Computed values

Crystal  Space group  System  Theory  Remark  Result  experiment
tetragonal Ag2Sn2Sr  I4/mmm, tetragonal  -  WC  doubtful: it includes the strain energy of another functional's geometry  ΔHf -0.40 eV atom⁻¹  -
LiRuBi2O6  R3  -  rVV10  not the ground state  magnetization M 0.30 μB per atom  -
rhombohedral Cl3GeNa  R3c, rhombohedral  +2.25% biaxial strain in the (0001) plane  GAM  -  static εr 5.6  -
rhombohedral AgCl6Na2Tl  R3, rhombohedral  -  GAM  -  conduction-band effective mass 0.59 m_0  -
tetragonal Pd2VZn  P4/mmm, tetragonal  on the lattice of VPd2Au  r2SCAN  -  theoretical energy gap 0.00 eV  -
tetragonal CoIn4  I4/m, tetragonal  on the lattice of Mg4Co  SevenNet-l3i5 (machine-learned potential)  without LO-TO splitting  ω_max(Γ) 241 cm^-1  -
tetragonal Cd5S3Se2  I-4m2, tetragonal  +2% uniaxial strain along [001], other dimensions held  r2SCAN  -  frequency of the lowest Γ-point optical mode (negative values denote imaginary frequencies) 37.25 cm^-1  -
orthorhombic BrClCuLi4N  Imm2, orthorhombic  -  LDA  doubtful: it includes the strain energy of another functional's geometry  ΔHf -1.17 eV atom⁻¹  -
alpha-AuF6O2  -  at 2 GPa  r2SCAN+D3(BJ)  -  frequency of the lowest Γ-point optical mode (negative values denote imaginary frequencies) 109.7 cm^-1  -
tetragonal Al2VZn  I-4m2, tetragonal  -  HSE06  -  theoretical energy gap 0.00 eV  -
PdAg  P-6m2  -  PET-OMAD-S (machine-learned potential)  -  C44 40.97 GPa; νH 0.344; vL (polycrystal) 4.382 km/s; shear sound speed (polycrystalline) 2.135 km/s; θD from the mean sound velocity 286.4 K  -
tetragonal GaInTi2  P4/mmm, tetragonal  -  HISS  -  frequency of the lowest Γ-point optical mode (negative values denote imaginary frequencies) 107.4 cm^-1  -
tetragonal NbO  P4/nmm, tetragonal  -  PBEsol  -  theoretical density 7.937 g/cm^3; average nearest-neighbour interatomic distance 2.161 Å; lattice constant a 2.845 Å; c-axis length 5.629 Å; average of the 6 shortest interatomic distances from the Nb site 2.319 Å  NbO (fcc, Pm-3m): density 7.26 g/cm³
monoclinic Ge2STe3  Cm, monoclinic  -0.8% biaxial strain in the (001) plane  HISS  -  theoretical energy gap 0.79 eV  -
BaSrScAsO6  F-43m  -  r2SCAN  -  volume 12.4 Å3/atom  -
tetragonal CuO  P4_2/mmc, tetragonal  on the lattice of AgO  rSCAN  -  N(E) within ~0.2 eV of EF 0.614 states/eV per atom; average Fermi velocity 2.776 10⁵ m/s  -